| Compound | Space group | System | Method | Remark | Result |
|---|---|---|---|---|---|
| single Ge adatom on clean NiAl(110) | - | - | transition-state theory on r2SCAN+rVV10 | this method missed its lab check on barriers | per-path rate constant for hopping in the direction with the second-lowest barrier at 25 °C 220 s⁻¹; per-path rate constant for hopping in the direction with the second-lowest barrier at 100 °C 22000 s⁻¹; per-path rate constant for hopping in the direction with the second-lowest barrier at 250 °C 4.2e+06 s⁻¹; per-path rate constant for hopping in the direction with the second-lowest barrier at 400 °C 7.8e+07 s⁻¹ |
| AlN (aluminum nitride) | - | W_Al defect, net spin moment: 0 μB for charge +3, 1 μB for charge +2 | DD-r2SCAN | such values missed their lab check | emission FWHM at 0 K for electron capture in charge state +3 0.54 eV; emission FWHM at 0 K for hole capture in charge state +2 0.56 eV |
| third transition state in the aqueous oxidation of the Ge-Si bond of GeH(OH)2-SiH3 (a cluster model of SiGe) by H2O2 with HCl | - | 3 further explicit waters, etchant at 1 mol/L, its parts already together, multistep oxidation; at this point: 3 H transfers | B3LYP-D4/C-PCM | - | germanium–silicon separation along the bond to the leaving group 5.573 Å; abs(ν_imag) 817 1/cm |
| hexagonal La2O3 | P-3m1 | Ge on La's site next to Si on La's site, charge +1, spin 1/2, about C1 symmetry, nucleus: O with 1 Si at 1.67 Å and 2 La at 2.42 to 2.43 Å, 2.77 Å from the atom with the most spin | r2SCAN on HSE06 geometries | this charge is never the stable one | e²qQ/h for ¹⁷O -2.12 MHz; site spin magnetisation (Voronoi-cell integration) 0.051 electrons |
| amorphous Ga-Zn oxide (Ga:Zn = 5:1) | - | Ga atom (neighbours O at 1.83, 1.85 and 1.90 Å; H at 1.56 Å; nearest metal Ga at 2.94 Å; 1.56 Å from the defect) at an O vacancy holding one H (charge +1; as H on metal; the missing O was bonded to 2 Ga and 1 Zn; nearest metals Ga at 1.7 Å, Zn at 2.0 Å, Ga at 2.5 Å, Ga at 2.8 Å and Ga at 3.2 Å) | DFT (r2SCAN) | such values missed their lab check; a learned potential made the glass; the sign means little, as η is near 1 | NQCC C_Q for Ga-71 -16.2 MHz; ηQ 0.93 |
| InP (indium phosphide) | - | Sn_In-V_P pair, charge +2, atom: Sn with 3 P at 2.60 to 2.61 Å, part of the defect | r2SCAN ΔSCF | such values missed their lab check, which had only other elements; one k-point can split like atoms by about 0.3 eV | Sn 3d core-level binding energy shift relative to substitutional Sn on the In site in charge state +1 -0.50 eV; initial-state contribution to the Sn 3d core-level shift relative to substitutional Sn on the In site in charge state +1 -0.45 eV; final-state component of the Sn 3d CLS (vs. Sn_In with q = +1) -0.05 eV |
| α-cristobalite SiO2(101) with 4.9 single silanols per nm² | - | reaction O-Ti(OEt)3* + H2O → O-Ti(OH)(OEt)2* + EtOH (co-reactant's ligand exchange; following O-H* + Ti(OEt)4 → O-Ti(OEt)3* + EtOH; the grafted Ti is bonded to one O of the surface), 1.63 nm² cell | RPBE//r2SCAN+rVV10 | r2SCAN+rVV10 missed its lab check on barriers | reaction barrier with respect to the adsorbed initial state 0.51 eV; TS energy relative to isolated reactants 0.22 eV; reverse barrier from the adsorbed products 0.30 eV; largest energy rise from any state to any later state along the reaction coordinate, including product desorption 0.51 eV |
| a single Co adatom on two layers of pseudomorphic Ag on Mo(110) | - | - | RPBE | the same calculation in r2SCAN+rVV10 missed its lab check on metal adatoms; a lower site may have been missed; the added element's arrangement is assumed | adatom adsorption energy E_ads (gas-phase atom as zero, negative if bound) -2.198 eV |
| gaseous SbO2Br | - | name: bromodioxoantimony | binary-encounter-Bethe (BEB) theory on Hartree-Fock orbitals with an ωB97M-V threshold | not checked against measurements | electron-impact ionisation rate coefficient for Maxwellian electrons at kT = 5 eV 1e-14 m³/s |
| m-HfO₂ | - | Nb_Hf-Sn_Hf pair, lowest formation energy configuration for each q | DFT (r2SCAN) | its two charges lie on unlike sites or axes; not checked against measurements | charge-state transition level (0/2−) referenced to the VBM 3.76 eV; pressure coefficient of ε(0/-2) − EV 44 meV/GPa; pressure derivative of the (0/-2) level depth below the conduction-band minimum -39 meV/GPa |
| amorphous In-Ga-Zn oxide (In:Ga:Zn = 3:2:1) | - | O atom (bonded to 1 In and 2 Zn; 3.24 Å from the defect) at an O vacancy (charge +2; the missing O was bonded to 1 In, 1 Ga and 2 Zn; nearest metals Ga at 2.3 Å, Zn at 2.3 Å, Zn at 2.5 Å, In at 2.6 Å and Zn at 3.1 Å) | HSE06 on r2SCAN geometries | such values missed their lab check; a learned potential made the glass | oxygen-17 quadrupolar coupling C_Q 7.02 MHz |
| one additional F atom incorporated in an amorphous Ti₄₂C₁₇N₄₁ matrix | - | one cell, deepest site, neighbors: Ti (2.01 Å), Ti (2.07 Å), Ti (2.26 Å), ZPE excluded | DFT (r2SCAN) | not checked against measurements; the glass itself settled at a site, which makes this unsure; a most stable site has a host atom moved to another place, and a lower one may have been missed; a learned potential made the glass | E_sol (most stable site, per atom, vs. F₂ gas) -4.68 eV |
| aqueous [Pb(H3SiO4)2(H2O)2] | - | distorted seesaw, singlet, ligand bound by 2 O, protonated at O ×6; ligand, in any protonation state: silicate | B3LYP-D4/C-PCM with no outer waters | - | highest vibrational wavenumber in the harmonic approximation 3821 1/cm |
| monoclinic ZrO₂ | - | Se_O defect, O site surrounded by 3 Zr atoms averaging 2.09 Å away, m_tot(q = +4) = 0 μB, m_tot(q = +3) = 1 μB, q = +4 not in its ground-state configuration | DFT (r2SCAN) | it has rearranged away from the named sites; one charge is never the lowest (negative U); such energies were too low in their lab check | vertical PL energy, conduction band electron captured by the defect at q = +4 1.40 eV |
| MoF₆ on the (101) face of fluorinated anatase TiO₂ with 5.2 terminal F and 5.2 bridging F per nm² | - | molecular adsorbate, areal density 0.86 nm⁻² | r2SCAN+rVV10 | - | net charge of the adsorbed species by Bader partitioning 0.00 e; ΔE_vac on adsorption -0.04 eV |
| rhombohedral ZnInGaO₄ (zinc indium gallium oxide) | R3m | Hf_In defect, ordered approximant, net defect charge +1 e, 1×10²⁶ defects/m³, e-ph scattering omitted | r2SCAN + T-matrix and Boltzmann transport | this method missed its lab check on dopants that give free carriers; the defect's scattering is probably a little low; the real, disordered material conducts heat much less well | mean defect scattering rate of 1.5 THz phonons 10 ns⁻¹ |